formula	symmetry	functional	incompressibility [GPa]
LaHf2N3	P-3m1	r²SCAN	204